Calculated properties

## near-interface Al–H complex (Al on the Si site) in SiO$_{2}$/Si(001), 3.6 Å into the Si from interface 1
HISS results
remark: one site in one model; not checked against measurements
dissociation energy for release of a free H atom, defect charge q = 0 in both initial and final states: 2.73 eV
H detachment energy to a free atom (electron chemical potential at the Si valence band top, positive if bound): 2.73 eV
E$_{bind}$ (isolated H atom reference, E$_{F}$ = E$_{V}$ + E$_{g}$/2 of Si, > 0 if bound): 2.19 eV
binding energy E$_{b}$ with respect to a free H atom (E$_{F}$ at the Si CBM, E$_{b}$ > 0 if bound): 1.48 eV

## C on Ga's site with added H near the interface of Si3N4 on the polar faces of GaN, 5.7 Å into the GaN from interface 1, the Ga face, (0001), of GaN against Si3N4
DFT-r2SCAN results
remark: one site in one model; the passivant doesn't stay bonded at the defect; not checked against measurements
dissociation energy for release of a free H atom, defect charge q = +1 in both initial and final states: 2.50 eV
energy gain upon attaching an isolated hydrogen atom with the electron chemical potential at the VBM of GaN: 4.26 eV
BE w.r.t. free H atom (positive = bound, midgap E$_{F}$ in GaN): 3.08 eV

## C on O's site with added H near the interface of amorphous Al2O3 on β-Ga2O3(-201), 0.8 Å into the β-Ga2O3 from interface 1
DFT-HSE06 results
remark: one site in one model; the defect moves or rebonds away from this site; the passivant doesn't stay bonded at the defect; an unsure charge correction; not checked against measurements
dissociation energy for release of a free H atom, defect charge q = +6 in both initial and final states: 1.32 eV
binding energy (positive if bound) relative to a free H atom (Fermi level at the VBM of β-Ga2O3): 5.15 eV
binding energy (positive if bound) relative to a free H atom (Fermi level at mid-gap of β-Ga2O3): 3.05 eV

## an O vacancy with added H near the interface of Al2O3 on In-terminated InAs(001), 0.4 Å into the amorphous Al2O3 from interface 1, the upper cation-terminated (001) face of InAs against Al2O3
DFT-HSE06 results
remark: one site in one model; includes a wider rearrangement of the stack; a lower structure may be missing; the passivant doesn't stay bonded at the defect; its depth differs with its charge; not checked against measurements
energy gain upon attaching an isolated hydrogen atom with the electron chemical potential at the VBM of InAs: 2.37 eV

## N on O's site with added H near the interface of amorphous SiO2 on amorphous InGaZnO4 (model 2), 6.4 Å into the amorphous InGaZnO4 from interface 1
DFT-HSE06 results
remark: one site in one model; includes a wider rearrangement of the stack; an unsure charge correction; the defect moves or rebonds away from this site; its depth differs with its charge; not checked against measurements
dissociation energy for release of a free H atom, defect charge q = +4 in both initial and final states: 2.72 eV

## Ge on Ga's site with added H near the interface of Al2O3 on GaN(0001), 3.5 Å into the GaN from interface 1, the Ga face, (0001), of GaN against Al2O3
DFT-r2SCAN results
remark: one site in one model; the passivant doesn't stay bonded at the defect; its depth differs with its charge; not checked against measurements
energy gain upon attaching an isolated hydrogen atom with the electron chemical potential at the VBM of GaN: 3.44 eV
BE w.r.t. free H atom (positive = bound, midgap E$_{F}$ in GaN): 2.26 eV

## carbon on the oxygen site with added hydrogen near the interface of a-Al$_{2}$O$_{3}$ on a-InGa$_{3}$Zn$_{2}$O$_{8}$, 5.9 Å into the amorphous InGa3Zn2O8 from interface 1
DFT-r2SCAN results
remark: one site in one model; includes a wider rearrangement of the stack; an unsure charge correction; the passivant doesn't stay bonded at the defect; not checked against measurements
dissociation energy for release of a free H atom, defect charge q = +4 in both initial and final states: 1.09 eV